Computed values

[PBEsol+DMFT] Y3Co7Pd2 (R-3m): largest lasting moment of a d shell in the paramagnet = 0.578 μB, largest instantaneous moment of a d shell = 1.543 μB, mass enhancement of the quasiparticles = 1.917
[DFT-HSE06] Ni₄RuCo₃Si₄ (Pm) (remark: doubtful: the cells may be in different spin or electronic states, so their differences needn't come from the stated change): density of states within about 0.4 eV of the Fermi level = 0.239 states/eV per atom
[DFT-r2SCAN] Zn₄S₂SeTe (P3m1), uniaxial strain ε = +1% along [0001]: mean transverse strain = -0.226 %
[MACE-MPA-0+D3(BJ) (machine-learned potential)] YLuTa2N4O2 (Fmm2): lowest optical phonon at the zone centre (negative if imaginary) = -199.0 cm⁻¹
[DFT-HSE06] Sr2Zn2As3 (C2/m), -1.2% biaxial strain in the (001) plane: calculated smallest direct gap = 0.728 eV
[HSE06+D3(BJ)] SnHf₂S₄Te₂ (P3m1), (0001) biaxial strain, ε = -1.6%: density of states within about 0.2 eV of the Fermi level = 0.143 states/eV per atom
[rev-vdW-DF2] AuSe₂Br₆ (P1̄): density of states within about 0.2 eV of the Fermi level = 0.328 states/eV per atom
[DFT-r2SCAN] In4GaSb2As3 (Cm), +1% biaxial strain in the (100) plane: volume = 30.2 Å³/atom
[PBEsol+D3] C₆H₅I₂N (P2₁2₁2₁), (010) biaxial strain, ε = +2%: calculated smallest direct gap = 2.882 eV
[DFT-r2SCAN] Bi2S3 (P31c): calculated smallest direct gap = 1.307 eV; vs expt.: Bi2S3 (Pnma): smallest direct gap 1.7 eV (electrodeposited film)
[SG4] TiHfSr₂O₆ (I4/m), applied [001]–[110] shear of +1.5% (remark: doubtful): hole mass (harmonic mean over directions) = 1.741 m_e
[rev-vdW-DF2] W₄S₄Te₃Se (Cm), uniaxial strain ε = -1.6% along [010]: volume = 20.7 Å³/atom
[SCAN] LaNbO4 (I41/amd), on the lattice of LuNbO4: mean electron mass = 1.01 m_e
[DFT (LDA)] wurtzite GaP: hole mass (harmonic mean over directions) = 0.238 m_e; vs expt.: GaP (F-43m): hole mass 0.5 m_e (298 K)
[LAK] Sc2AgMg (Cmcm): density of states within about 0.2 eV of the Fermi level = 0.739 states/eV per atom
[TM] Ni₆MnFe₅ (Immm): density of states within about 0.4 eV of the Fermi level = 0.829 states/eV per atom, spin polarisation near the Fermi level = -13.52 %, largest spin moment on one atom = 2.882 μB